Hf$_{5}$Rh$_{4}$Cu intermetallic in P4/mmm, No. 123 / optB88-vdW (remark: doubtful: it includes the strain energy of another functional's geometry) / formation energy per atom: -0.78 eV per atom
strontium ruthenium rhodium silicide (SrRuRhSi$_{2}$) in I$\bar{4}$m2, No. 119 / PET-MAD-S 1.6 (machine-learned potential) / formation energy per atom: -0.88 eV per atom
Ga4Al3InAs6Sb2 in Cm / N12 (remark: doubtful: it includes the strain energy of another functional's geometry) / formation energy per atom: -0.21 eV per atom
titanium iron arsenide (TiFeAs) in P$\bar{6}$2m, No. 189 / rSCAN (remark: doubtful: it includes the strain energy of another functional's geometry) / formation energy per atom: -0.60 eV per atom
Sc4Li3AgSe8 in I-4 / PET-OMat-S (machine-learned potential) / formation energy per atom: -1.42 eV per atom
Fe$_{2}$Pt$_{3}$Al intermetallic in Cmmm, No. 65 / r2SCAN meta-GGA (remark: doubtful: it includes the strain energy of another functional's geometry) / formation energy per atom: -0.57 eV per atom
Pd$_{4}$Au$_{3}$Al intermetallic in I4/mmm, No. 139 / BEEF-vdW (remark: doubtful: it includes the strain energy of another functional's geometry) / formation energy per atom: -0.33 eV per atom
Sr2Ca2Zn3 in R-3m / r2SCAN meta-GGA / formation energy per atom: -0.14 eV per atom
yttrium iron palladium silicide (YFePdSi$_{2}$) in I$\bar{4}$m2, No. 119 / TM (remark: doubtful: it includes the strain energy of another functional's geometry) / formation energy per atom: -0.84 eV per atom
La8P4Se2S in C2/m / PET-OMat-S (machine-learned potential) / formation energy per atom: -1.70 eV per atom
CaIn2Bi2 in P63/mmc / r²SCAN+D3(BJ) / formation energy per atom: -0.43 eV per atom
Sc$_{2}$HfSiO$_{7}$ in Cm, No. 8 / r²SCAN+D3(BJ)-ATM / formation energy per atom: -3.57 eV per atom
CoPtCu in P4mm / r²SCAN+rVV10 (remark: doubtful: it includes the strain energy of another functional's geometry) / formation energy per atom: -0.06 eV per atom
scandium zinc silicide (Sc$_{6}$Zn$_{5}$Si) in Cmmm, No. 65 / r2SCAN meta-GGA / formation energy per atom: -0.47 eV per atom
Fe$_{4}$Al$_{3}$ intermetallic in I4/mmm, No. 139 / r2SCAN meta-GGA / formation energy per atom: -0.19 eV per atom
molybdenum osmium telluride (Mo$_{2}$OsTe$_{4}$) in P$\bar{1}$, No. 2 / mBEEF (remark: doubtful: it includes the strain energy of another functional's geometry) / formation energy per atom: -0.28 eV per atom